B in hcp Ru at the symmetric tilt grain boundary with boundary plane (101̄2) and rotation axis [12̄10], one solute per 0.69 nm² of boundary area by r2SCAN (remark: not checked against measurements) → free-surface segregation energy from an interstitial site in bulk Ru (negative if bound) (solute at its most stable site on either fracture surface) -2.05 eV